Q: What does LAK with a full core hole on r2SCAN geometries give for an O atom (neighbours Ga at 1.90 Å (which has 4 O), Ga at 1.94 Å (5 O), Zn at 1.99 Å (4 O), In at 2.24 Å (6 O)) in amorphous InGaZnO4 of low density (5.53 g/cm³) (defect-free, quenched sample 1, 1 eV broadening, energy scale calibrated to ZnO's measured peak) (remark: not checked against measurements; a learned potential made the glass)?
A: The peak photoabsorption cross section in the single-peaked O K-edge spectrum is 1.05 Mb.

Q: What does vdW-DF2 give for ZrCl4/TiN(111) (Ti-terminated, clean) (coverage 1.08 per nm², reacted: split into ZrCl2 (on Ti) and 2 × Cl (on Ti), 2 Zr-Cl bonds opened) (remark: the same calculation in r2SCAN+rVV10 missed its lab check; other products may be lower)?
A: The ΔE_ads, reactive, from the gas phase (exothermic < 0) is -4.50 eV.

Q: What does r2SCAN+rVV10 give for a free-standing Hf0.5Zr0.5O2 slab (parent phase: polar orthorhombic Pca21, orientation: (111), cation layers: 2) (polar axis c, Hf and Zr in alternate planes, with 4 × (O replaced by 2 F) on each face per 45 Å² cell) (remark: not checked against measurements; includes the effect of the field from its faces' net charge; it may have no barrier to the lower form; only metastable)?
A: The area-normalized excess energy ΔE/2A (average of both faces, relative to the crystal and free HF and H2O at 0 K) is -0.785 J/m2, the total energy referenced to the monoclinic (P21/c) bulk crystal and isolated HF and H2O at T = 0 K is -517.0 meV per cation, the substitution energy per O replaced with 2 F, relative to the clean slab, with HF as reactant and H2O as by-product (negative if exothermic) is -1.639 eV and the energy relative to the most stable structure found for this film is 212 meV per cation.

Q: What does HSE06 (relaxed in HSE06) give for V_O in amorphous In-Zn-O (In:Zn = 1:3 at. ratio) (153-atom sample no. 3) (remark: a learned potential made the glass; not checked against measurements; the highest saddle's energy is only estimated)?
A: The percolation threshold energy for long-range hopping above the most stable site, charge state +2 is 1.66 eV.

Q: What does r2SCAN-D4/SMD//B3LYP-D4 give for the aqueous cleavage of the Si-Si bond of SiF3-SiH3 (a cluster model of silicon) by HF2⁻ (3 further explicit waters, etchant at 1 mol/L, associative path) (remark: this method missed its lab check; in ωB97M-V/SMD it lies below a neighboring minimum, so is no barrier from that side)?
A: The G_rel of the 1st TS (forming Si–F bond, 25 °C, zero at separated reactants) is 15.4 kJ/mol.

Q: What does HSE06 on r2SCAN+rVV10 geometries give for the antipolar Pbca phase of ZrO2 with Gd and Nb substituted on 6.25% and 6.25% of the cation sites, respectively (stress-free, one quasi-random Zr28Gd2Nb2O64 cell) (remark: not checked against measurements)?
A: The energy above the polar orthorhombic phase (Pca2_1) is -5.8 meV per formula unit.

Task: estimate the rev-vdW-DF2//r2SCAN+rVV10 result for the reaction O-H* + MoO2Cl2 → O-MoO2Cl* + HCl at a full inhibitor layer of 3-hexyne (bound by hexyne + H* → C6H11*; 2.7 per nm²), less one molecule per cell, on amorphous MoO3 with 4.1 OH per nm² (a model of molybdenum's native oxide) (1.46 nm² cell) (remark: not checked against measurements; from a constrained structure, not a true saddle; one patch of a glass that a learned potential made; the products lie above the transition state).
Answer: energy of the transition state with respect to the separated reactants 0.16 eV and transition-state destabilization by the inhibitor (positive if raised), inhibited minus uninhibited surface at their respective best sites -0.01 eV

Q: What does HSE give for oxygen vacancy near the a-Al2O3/a-SiO2 interface (3.1 Å into the amorphous SiO2 from interface 1, at a site bonded to 2 Si) (remark: one site in one model)?
A: The net spin magnetic moment in charge state +1 is 1 μB, the smallest Si-Si interatomic distance across the vacant site (charge state +1) is 4.15 Å and the largest Hirshfeld atomic magnetic moment, on Si, in charge state +1 is 0.67 μB.

Task: estimate the r2SCAN+rVV10 result for one HF molecule in hydrogenated amorphous silicon, with 10% H (modelled as H12Si108) (at one cell's bottleneck, in a ring of 16 Si atoms, centred 1.39 Å from the nearest atom of the undisturbed glass, closest contact H to H 1.22 Å) (remark: a learned potential made the glass; for the intact gas, which may also react with the glass).
Answer: distance covered in the barrier-crossing hop 5.3 Å, greatest start-to-end displacement of an atom of the glass matrix in the activated hop 0.2 Å, single-jump Ea from the less stable side (coarser settings) 0.96 eV and Em of that single hop from its lower-energy site (coarser settings) 0.97 eV

Q: What does r2SCAN ΔSCF on r2SCAN+rVV10 geometries give for a C atom (in C4H10AlO; bonded to 3 H and C; one of 2 alike) of reacted AlMe2(OiPr) (split into C4H10AlO (on Ni and Si) and CH3 (on Si)) on clean NiSi(010) surface (indexed in Pnma with b as the shortest axis) (coverage 0.44 per nm²) (remark: not checked against measurements; the thin slab distorts; the surface is metastable, as it has a lower form; other products may be lower)?
A: The core-level C 1s binding-energy shift (relative to C bonded to 3 H and C in gaseous AlMe2(OiPr), after adding the adsorbate-free surface's work function) is -0.59 eV, the initial-state part of the C 1s shift (relative to C bonded to 3 H and C in gaseous AlMe2(OiPr), after adding the adsorbate-free surface's work function) is 1.29 eV and the final-state (screening) part of the C 1s shift (relative to C bonded to 3 H and C in gaseous AlMe2(OiPr), after adding the adsorbate-free surface's work function) is -1.88 eV.

Q: What does optB88-vdW on rev-vdW-DF2 geometries give for an ordered monolayer of the thiol C11H24OS (R-SH → RS* + H*, R = 11-hydroxyundecyl, H* on a surface anion) on bare monoclinic WO3(001) (1.84 molecules per nm², 1 per cell) (remark: this kind of calculation missed its lab check; such changes were mostly too negative; protons moved, so the layer isn't quite the equation's product)?
A: The work function shift relative to the uncoated surface, from the vacuum potential step in the absence of band bending is -1.59 eV.

Q: What does optB88-vdW//r2SCAN+rVV10 give for the reaction HfCl4 → HfCl3* + Cl* at a full inhibitor layer of (dimethylamino)dimethyl(octyl)silane (bound by SiMe2(nOct)(NMe2) → SiC11H26N* + CH3*; 1.3 per nm²) on bare W(110) slab (1.48 nm² cell) (remark: not checked against measurements)?
A: The adsorbed-product state energy with respect to the isolated reactants is -1.41 eV.

Q: What does transition-state theory on optB88-vdW//r2SCAN+rVV10 give for tetrakis(dimethylamido)hafnium adsorbed on a full inhibitor layer of ethanol (bound by EtOH + OH* → C2H5O* + H2O; 5.9 per nm²) on a-HfO2 with an OH site density of 6.7 sites/nm² (1.19 nm² cell, gas at 10 Pa) (remark: not checked against measurements; one patch of a glass that a learned potential made; with estimated vibrations)?
A: The log10 of the equilibrium fractional coverage by the intact molecule at 250 °C, ignoring reactions is -5.6.

Task: estimate the PBEsol on HSE06 geometries result for a vacant Si site in low quartz (silica) (charge -1, spin 1/2, about C1 symmetry, nucleus: O with 2 Si at 1.61 Å, 2.5 Å from the atom with the most spin) (remark: this charge is never the stable one).
Answer: ¹⁷O hyperfine coupling (Axx + Ayy + Azz)/3 -14.2 MHz, ¹⁷O axial hyperfine parameter b with A∥ = a + 2b -9.01 MHz, ¹⁷O quadrupolar coupling constant CQ -5.05 MHz and Voronoi spin population of the atom 0.052 electrons

Q: What does PBEsol on HSE06 geometries give for a gallium–arsenic divacancy in zinc-blende gallium arsenide (charge +1, spin 1/2, about Cs symmetry, nucleus: Ga with 4 As at 2.44 to 2.48 Å, 2.45 Å from the atom with the most spin, mean of 2 alike) (remark: sensitive to the k-mesh; the isotropic part lacks core polarization)?
A: The isotropic hyperfine parameter a(⁶⁹Ga) is -4.01 MHz and the b(⁶⁹Ga) (axial hf term, A∥ = a + 2b) is 5.50 MHz.

Task: estimate the r2SCAN on HSE06 geometries result for Ga on Al's site in α-Al2O3 (R-3c) (charge +1, spin 1/2, about C1 symmetry, nucleus: Al with 6 O at 1.84 to 1.96 Å, 1.93 Å from the atom with the most spin).
Answer: ²⁷Al CQ 2.61 MHz and Voronoi spin population of the atom -0.004 electrons

Q: What does r2SCAN+rVV10 give for the reaction HfCp(NMe2)3 → Hf(C5H5)(NMe2)2* + NMe2* (HfCp(NMe2)3 = (cyclopentadienyl)tris(dimethylamido)hafnium) on amorphous Ta2O5 with 4.7 OH per nm² (1.27 nm² cell) (remark: one patch of a glass that a learned potential made; the slab has a lower form)?
A: The length of the Hf-O bond created by the reaction, measured in the product is 2.06 Å and the length of the N-Ta bond created by the reaction, measured in the product is 1.98 Å.

Task: estimate the LC-ωPBE-D3(BJ)/SMD//B3LYP-D4 result for the aqueous-phase reaction between HF and SiHF(GeH3)2 forming SiF2(GeH3)2 and H2 (undissociated molecules at 1 mol/L in pure water, no explicit solvent) (remark: checked against only a few measurements; the continuum hydrates HF too weakly).
Answer: ΔG_rxn at 25 °C -99.8 kJ/mol

Q: What does transition-state theory on ωB97M-V//r2SCAN+rVV10 give for the reaction C4H7O2* + H* → nPrCOOH at a full inhibitor layer of butanoic acid (bound by nPrCOOH + NH2* → C4H7O2* + NH3; 4.3 per nm²) on amorphous Si3N4 surface with 4.3 NH2 nm⁻² and 4.3 NH nm⁻² (1.16 nm² cell) (remark: r2SCAN+rVV10 missed its lab check on layers' densities and losses; a higher saddle may lie on the way; its edge-sharing tetrahedra may be unusually reactive; one patch of a glass that a learned potential made; the slab has a lower form; with estimated vibrations)?
A: The log10(kf/s⁻¹) at 250 °C is -13.1.

Q: What does r2SCAN-D4//ωB97X-D3(BJ) give for the gas-phase dissociation BBr3(thf) → BBr3 + THF (thf: tetrahydrofuran) (remark: not checked against measurements)?
A: The dissociation energy at 0 K is 0.75 eV.

Task: estimate the PBEsol on HSE06 geometries result for the mean line of the regular Ga atoms inside the amorphous InGaZnO4 in a stack of amorphous SiO2 on amorphous InGaZnO4 (model 2) (remark: one small model of the interface).
Answer: standard deviation of the initial-state Ga 2p core-level shift across atoms 0.17 eV

Task: estimate the rev-vdW-DF2 result for CH2C(CH2)NCCHN adsorbed on Ni-terminated δ-Ni2Si(100) (axes b < a < c) (remark: this method missed its lab check).
Answer: E_form (ref. CH4(g), NH3(g), H2(g)) 6.49 eV

Q: What does HSE06 on r2SCAN+rVV10 geometries give for the noncentrosymmetric orthorhombic Pca2₁ polymorph of Hf0.5Zr0.5O2 ((001) film at 0% biaxial strain, one quasi-random Hf16Zr16O64 cell, lowest unconstrained path found for polarization reversal in 32 formula units) (remark: not checked against measurements)?
A: The energy barrier for polarization reversal is 38.9 meV per formula unit.

Q: What does PBEsol on r2SCAN+rVV10 geometries give for PrScO3 perovskite (stress-free, space group Pnma, pseudocubic axes a ≤ b ≤ c) (remark: this method missed its lab check)?
A: The a-axis high-frequency permittivity ε∞ is 4.85, the ε∞ (E ∥ b) is 5.07 and the high-frequency relative permittivity parallel to the c axis is 5.07.

Task: estimate the r2SCAN-D4//ωB97X-D3(BJ) result for gaseous C7F8 (name: octafluorotoluene).
Answer: adiabatic IP 9.45 eV

Q: What does RPBE//rev-vdW-DF2 give for the reaction Al(CH3CH(CH2)CH3)(N(CH3)2)* → Al(N(CH3)2)* + CH3CH(CH2)CH3* on Al/Sc-terminated Al3Sc(111) (remark: the barrier may be too low, as DFT didn't follow the whole path)?
A: The activation energy from the adsorbed reactant is 1.45 eV.

Q: What does HISS give for a substitutional Si impurity at the N site in wurtzite aluminum nitride (net spin 1 μB at charge 0 and 0 μB at charge -1) (remark: such values missed their lab check)?
A: The ΔE_rel at q = 0, initial geometry q = -1 is 0.74 eV, the S (q = 0, from the q = -1 geometry) is 12, the effective harmonic phonon energy of the q = 0 potential energy curve in the 0/-1 configuration coordinate diagram is 51 meV, the ΔE_rel at q = -1, initial geometry q = 0 is 0.75 eV, the S (q = -1, from the q = 0 geometry) is 13 and the effective harmonic phonon energy of the q = -1 potential energy curve in the 0/-1 configuration coordinate diagram is 51 meV.

Task: estimate the HSE06 on r2SCAN geometries result for an H atom (neighbours Zn at 1.67 Å (which has 3 O), Zn at 1.71 Å (3 O); nearest O at 2.78 and 2.84 Å) at an O vacancy holding one H (charge +1; as H on metal; the missing O was bonded to 1 In, 1 Ga and 2 Zn; nearest metals Zn at 2.0 Å, Zn at 2.0 Å, Ga at 2.2 Å, In at 2.9 Å and Zn at 3.1 Å) in amorphous InGaZnO_x (In/Ga/Zn molar ratio 2/1/2) (remark: such values missed their lab check, which had only other elements; a learned potential made the glass; includes a lasting rearrangement of the glass; the sign means little, as η is near 1).
Answer: ²H quadrupolar coupling constant (C_Q) 0.045 MHz and quadrupole asymmetry parameter η 0.98

Q: What does rev-vdW-DF2 give for the reaction Al(CH3CH(CH2)CH3)(iPr-amd)* → Al(CH3CH(CH2)CH3)* + iPr-amd* on Al/Co-terminated CoAl(110) (iPr-amd: N,N'-diisopropylacetamidinate) (remark: this method missed its lab check)?
A: The activation energy from the adsorbed reactant is 0.55 eV.

Task: estimate the ωB97M-V//ωB97X-D3(BJ) result for gaseous LaCl(OiPr) (name: chloro(isopropoxo)lanthanum) (remark: not checked against measurements).
Answer: EA_ad 0.93 eV

Q: What does TASK on r2SCAN geometries give for SiGe (F-43m) with P replacing 3.12% of the Si atoms (7.3×10²⁰ cm⁻³) (ordered alloy, periodic array of neutral dopants, at the undoped r2SCAN lattice, no spin-orbit coupling) (remark: the same calculation in HSE06 missed its lab check)?
A: The EF relative to the VB edge is 1.298 eV, the electron conductivity effective mass is 0.380 m₀ and the ħω_p is 1.63 eV.

Task: estimate the ωB97X-D3(BJ) result for gaseous SbOF⁻ (doublet, anion of: fluorooxoantimony).
Answer: Sb–O distance 1.840 Å, Sb–F distance 2.009 Å and θ(F–Sb–O) 103 degrees